Simulation summary

YRh3C (space group Pm-3m), ε_[111] = +3%, uniaxial by r2SCAN+D3(BJ) (remark: without LO-TO splitting) -> highest-frequency Γ mode without LO–TO splitting 337 cm⁻¹